Computed values

LaRuIrP2 (P4/nmm) was studied in r2SCAN, where its V/N equals 17 A^3/atom.
Within r2SCAN, the Sc-Pd-Ga compound Sc2PdGa (Fm-3m) is found to have a V/N of 18 A^3/atom.
Li2CdSb (lithium cadmium antimonide) (Fm-3m) was studied in r2SCAN, where its V/N equals 19 A^3/atom.
BrClO2Pr2 (P4mm) was studied in r2SCAN, where its V/N equals 20 A^3/atom.
Within r2SCAN+rVV10, BaRuSnP (barium ruthenium tin phosphide) (P4/nmm) is found to have a V/N of 25 A^3/atom.
the Sr-La-Cu compound SrLa2Cu6 (P6/mmm) was studied in r2SCAN, where its V/N equals 21 A^3/atom.
Na3Li2NpO6 (sodium lithium neptunium oxide) (C2/m) was studied in r2SCAN, where its V/N equals 11 A^3/atom.
the Sr-Rh-Zn compound Sr5Rh2Zn5 (C2/m) was studied in r2SCAN, where its V/N equals 27 A^3/atom.
Within r2SCAN+U, CoTaO4 (P2/c) is found to have a V/N of 10 A^3/atom.
C15H16N2O3 (P-1) was studied in r2SCAN+rVV10, where its V/N equals 9 A^3/atom.
Within r2SCAN, Ti3PbC2 (titanium lead carbide) (P63/mmc) is found to have a V/N of 14 A^3/atom.
Within r2SCAN, Fe5Al8 (I-43m) is found to have a V/N of 13 A^3/atom.